Compound, Space group, Case, Theory, Formation energy for EF in the middle of the band gap [eV]
ordered In0.5Ga1.5O3, No. 2, "Fe replacing Ga (Fe_Ga), 2i, frac. coords. 0.42 0.69 0.82, growth conditions minimizing the defect's E_form", r2SCAN with HSE06 band edges, 0.22